DFT results

According to MS1, hexagonal MgMoN2 in #186 has a computed minimum direct band gap of 1.470 eV.